{"formula": "Cd1 Hg2 S3 Se1 Zn1", "sg": "Pm", "xc": "r2SCAN", "formation energy [eV per atom]": -0.54}
{"formula": "Mn1 O6 Pd2 Pt1", "sg": "Cmmm", "xc": "PBEsol", "formation energy [eV per atom]": -0.75}
{"formula": "KRb2CuO2", "sg": "I4/mmm", "xc": "SOGGA", "formation energy [eV per atom]": -0.95}
{"formula": "Al2 Ga1 P2 Sb1", "sg": "Imm2", "xc": "r2SCAN", "formation energy [eV per atom]": -0.47}